DFT results

1. gas-phase dissociative ionization e⁻ + ZrH(NHMe)3 → ZrH(NHMe)2 + NHMe⁺ (rearranged) + 2 e⁻: B2GP-PLYP-D3(BJ)//ωB97X-D3(BJ) (remark: not checked against measurements) thermochemical threshold energy at 0 K 10.14 eV
2. NHNH/Rh(211) adsorption system: rev-vdW-DF2 zero-point energy change on adsorption 0.09 eV, net Bader charge on the adsorbate -0.42 e, work function change on adsorption (one adsorbate per 1.07 nm²) -0.49 eV, highest harmonic wavenumber of the adsorbate 3315 cm-1
3. amorphous indium gallium zinc oxide with an atomic ratio of In:Ga:Zn = 2:1:1, In atom (bonded to 4 O and 1 H; to 5 O without the defect; 1.92 Å from the defect) at an O vacancy holding one H (charge -1; as H on metal; the missing O was bonded to 3 In and 1 Zn; nearest metals Zn at 1.8 Å, In at 2.2 Å, In at 2.7 Å, In at 2.8 Å and In at 3.4 Å): HSE06 on r2SCAN geometries (remark: such values missed their lab check, which had only other elements; a learned potential made the glass; it may ionize in a larger cell; metals trap two of the electrons, and in HSE06 such forms are almost never as stable as charge +1) quadrupole coupling C_Q of ¹¹⁵In -184 MHz
4. amorphous SiO2 with 4.1 OH/nm², reaction [C8H10O2Si]H* + RuO4 → [C8H10O2Si]ORuO2(OH)* at a full inhibitor layer of trimethoxy(phenyl)silane (bound by SiPh(OMe)3 + H* → SiC8H11O2* + CH4O; 2.1 per nm²), 1.45 nm² supercell, gas pressure 10 Pa: transition-state theory on r2SCAN+rVV10 (remark: not checked against measurements; one patch of a glass that a learned potential made; the slab has a lower form; with estimated vibrations) Arrhenius activation energy of the reaction from the adsorbed state (250 °C) 0.65 eV, log10 of the prefactor of the reaction from the adsorbed state in s⁻¹ (250 °C) 11.3, log10 of the rate constant of the reaction from the adsorbed state in s⁻¹ (250 °C) 5.0, log10 of the reverse rate constant in s⁻¹ (250 °C) -4.9, log10 of the reaction probability per collision (250 °C) -6.4